{"compound": "2H-MoS2 (P63/mmc) substitutionally doped with tantalum to 3.7×10²⁰ cm⁻³ (2% of the molybdenum sites)", "system": "layered bulk crystal, periodic neutral dopants, pristine r2SCAN+rVV10 cell, no SOC", "method": "TASK on r²SCAN+rVV10 geometries", "remark": "not checked against measurements", "energy of the conduction valley at K relative to the valley between Γ and K (undoped host) [eV]": -0.072, "change on doping in the energy of the conduction valley at K relative to the valley between Γ and K [eV]": 0.009}